Calculated properties

When Ba2TiSnO6 in Pmm2 is calculated with DFT-PBE (remark: doubtful: it includes the strain energy of another functional's geometry), the formation energy is -2.60 eV atom⁻¹. We ran PBE0 on Ba3Sc2O5F2 in I4/mmm and found that its calculated band gap is 6.31 eV. We ran DFT-PBE on ordered In₀.₅Al₀.₅As₀.₅P₀.₅ in Pm and found that its D_calc is 4.145 g/cm³, its mean NN distance is 2.463 Å, its a-axis lattice constant is 5.829 Å, its lattice constant b is 4.122 Å, its c is 8.261 Å and its cell angle beta (conventional cell) is 90.03 °. We ran DFT-PBE on FeCo in Imma and found that its electronic DOS in a window of about ±0.4 eV centered on the Fermi energy is 1.355 states/eV per atom, its DOS spin polarization near EF is -11.23 % and its maximum local spin moment is 2.307 Bohr magnetons. Experiment gives FeCo (ordered CsCl type, Pm-3m) an ordered moment of 3.05 μB (for Fe, approximate).